Calculated properties

Task: estimate the PBE+D3(BJ) result for a neutral Te-on-Bi antisite in Bi2Sb2Se3Te3 (space group P-1) (30-atom cell, from the pure elements).
Answer: E_f 1.31 eV